Simulation summary

We ran r2SCAN+rVV10 on monoclinic PuCBr [C2/m, No. 12] and found that its Vzz at the C nucleus is -4.16 ×10²¹ V/m², its carbon electric field gradient (EFG) asymmetry parameter is 0.15, its Vzz at the Br nucleus is -2.31 ×10²¹ V/m², its bromine electric field gradient (EFG) asymmetry parameter is 0.79, its Br quadrupolar coupling magnitude is 17.2 MHz and its highest Br NQR frequency is 9.45 MHz.